GGA-PBE gives a two-dimensional (2D) nanosheet of RhSTaTe3 an energy of mixing from TaRhTe4 and TaRhS4 as such sheets of -33.84 meV/atom. PET-MAD-S 1.6 (machine-learned potential) predicts that a two-dimensional (2D) nanosheet of RhS2TaTe2 has an energy of mixing from TaRhTe4 and TaRhS4 as such sheets of -47.45 meV/atom.